Calculated properties

At the ωB97M-V/SMD//B3LYP-D4 with no outer waters level, [Ru(C₂H₆O₇P₂)(H₂O)₄](aq) (octahedral, singlet, ligand bound by 2 phosphoryl O, protonated at alcohol O and phosphoryl O ×2; ligand, in any protonation state: 1-hydroxyethane-1,1-diphosphonate) shows a Ru–O (ligand phosphoryl) Wiberg bond order of 0.32, a Ru–Ow Wiberg bond index (min) of 0.27 and a largest Ru–water Wiberg bond order of 0.30.